DFT results

| Formula | Space group | Case | Method | Remark | Theoretical lowest direct bandgap [eV] |
|---|---|---|---|---|---|
| Mg₂Zn₃S₄Te | R3m, No. 160 | (0001)-plane biaxial strain: +1.5%, cell clamped out of plane | DFT-PBEsol | doubtful: the gap is so narrow that the bands may be crossed or inverted | 0.144 |